Simulation summary

When orthorhombic La6N3S4Cl (Pnma) is calculated with r2SCAN meta-GGA, the atomic volume is 24 Å^3/atom.

When orthorhombic ScCoNi (Imma) is calculated with r2SCAN meta-GGA, the atomic volume is 14 Å^3/atom.

When Cr4AlB6 MAB phase is calculated with r2SCAN meta-GGA, the atomic volume is 8 Å^3/atom.

We ran r2SCAN+rVV10 on triclinic CoAu3(NH3)6(CN)6·2H2O (P-1) and found that its atomic volume is 10 Å^3/atom.